| crystal | system | theory | remark | E_mix (reference: CdTiCl6 and CdTiBr6 sheets of the same type) [meV atom⁻¹] |
|---|---|---|---|---|
| TiCdBr3Cl3 | ultrathin sheet | PBE | doubtful: the cell and its end members may not have kept one structure | -3.607 |